Simulation summary

According to HSE06, the point defect Al_Si (site 5 of 5) in tetragonal W4TiSi10 [No. 139] (5% Al-doped) has a density of states within about 0.4 eV of the Fermi level of 0.160 states/eV per atom.
According to GAM, the neutral point defect Co_Zr in rhombohedral CoIrZr2 [No. 166] (32-atom simulation cell) has a density of states within about 0.4 eV of the Fermi level of 0.720 states/eV per atom, a spin polarisation near the Fermi level of -10.68 %, a net spin moment of the cell of 2.28 μB and a largest spin moment on one atom of 1.998 μB.
According to r2SCAN, orthorhombic W2Ta3N5 [No. 38] has a density of states within about 0.4 eV of the Fermi level of 0.341 states/eV per atom.
According to r2SCAN, D019 MoCo3 [P63/mmc] has a density of states within about 0.4 eV of the Fermi level of 0.714 states/eV per atom, a spin polarisation near the Fermi level of 0.78 % and a largest spin moment on one atom of 0.809 μB.
According to MS1, the neutral point defect V_O in cubic CuNi3O [No. 221] (40-atom simulation cell) (remark: doubtful) has a density of states within about 0.4 eV of the Fermi level of 0.608 states/eV per atom, a spin polarisation near the Fermi level of 3.45 %, a net spin moment of the cell of 0.252 μB and a largest spin moment on one atom of 0.895 μB.
At the r2SCAN+SOC level, the neutral point defect V_In (site 1 of 4) in orthorhombic In5Rh [No. 51] (24-atom simulation cell) shows a density of states within about 0.4 eV of the Fermi level of 0.418 states/eV per atom.
At the optB88-vdW level, tetragonal NiFe2As [No. 82] shows a density of states within about 0.4 eV of the Fermi level of 0.834 states/eV per atom, a spin polarisation near the Fermi level of -33.98 % and a largest spin moment on one atom of 2.342 μB.
At the SCAN level, the neutral point defect V_Ru in tetragonal RuPdSrGe2 [No. 119] (25-atom simulation cell) shows a density of states within about 0.4 eV of the Fermi level of 0.377 states/eV per atom.
At the optB88-vdW level, cubic InIr7 [No. 225] shows a density of states within about 0.4 eV of the Fermi level of 0.834 states/eV per atom.
According to HSE06, the point defect Pb_Pd in antiperovskite copper palladium nitride (site fraction 1/8) has a density of states within about 0.4 eV of the Fermi level of 0.127 states/eV per atom.
According to HSE12, the point defect Sn_As (next to 1 Ga and 3 In) in triclinic GaIn5N4As2 [No. 1] (site fraction 1/4) has a density of states within about 0.4 eV of the Fermi level of 0.042 states/eV per atom.
According to r2SCAN, the point defect Ni_Mn in tetragonal Rh2MnTi [No. 123] (site fraction 1/8) has a density of states within about 0.4 eV of the Fermi level of 0.364 states/eV per atom, a spin polarisation near the Fermi level of -7.62 %, a net spin moment of the cell of 36.56 μB and a largest spin moment on one atom of 4.144 μB.
At the PBEsol level, the point defect Hf_Ca in orthorhombic AgCaGe2 [No. 62] (site fraction 1/8) shows a density of states within about 0.4 eV of the Fermi level of 0.261 states/eV per atom.
According to LDA, KRuO3 [R-3m] has a density of states within about 0.4 eV of the Fermi level of 0.373 states/eV per atom.
At the r2SCAN level, tetragonal MnSc2Ge2 [No. 127] (remark: not the ground state) shows a density of states within about 0.4 eV of the Fermi level of 0.552 states/eV per atom, a spin polarisation near the Fermi level of -14.78 % and a largest spin moment on one atom of 3.912 μB.
At the HSE06 level, the neutral point defect V_Zn (next to 8 Ag and 4 Zn) in tetragonal Zn3Ag4 [No. 139] (35-atom simulation cell) shows a density of states within about 0.4 eV of the Fermi level of 0.236 states/eV per atom.
At the r2SCAN level, the point defect Cd_In (11-fold site) in orthorhombic In3Y2 [No. 43] (site fraction 1/18) shows a density of states within about 0.4 eV of the Fermi level of 0.654 states/eV per atom.
At the PBEsol level, Co2Ni2CuRu2 [Pm] shows a density of states within about 0.4 eV of the Fermi level of 1.341 states/eV per atom, a spin polarisation near the Fermi level of -1.48 %, a largest spin moment on one atom of 1.694 μB and an energy of mixing from Co2Ni2Cu3 and Co2Ni2Ru3 in the R3m structure of 62.33 meV/atom.
At the v2-sregTM level, hexagonal NbTe2 (niobium ditelluride) [No. 187] shows a density of states within about 0.4 eV of the Fermi level of 0.774 states/eV per atom.
According to AM05, Ag2Au6Al [Immm] has a density of states within about 0.4 eV of the Fermi level of 0.314 states/eV per atom.
According to vdW-DF-cx, tetragonal Rh5LaSrAs2 [No. 123] has a density of states within about 0.4 eV of the Fermi level of 0.513 states/eV per atom.
According to PBEsol+SOC, rock-salt HfN [Fm-3m] has a density of states within about 0.4 eV of the Fermi level of 0.302 states/eV per atom.
At the r2SCAN+D3(BJ) level, VMo2TaS8 [P3m1] (remark: doubtful) shows a density of states within about 0.4 eV of the Fermi level of 0.234 states/eV per atom and a spin polarisation near the Fermi level of -14.15 %.
At the r2SCAN level, orthorhombic MoW3Nb2C6 [No. 25] shows a density of states within about 0.4 eV of the Fermi level of 0.438 states/eV per atom.